DFT-r2SCAN gives Cl on Al's site near Al on Ti's site in titanium trialuminide (space group I4/mmm) (tetragonal D0_22-ordered, space group I4/mmm (No. 139)) a Cl offset from the closest perfect-lattice Al site of 0.18 Å.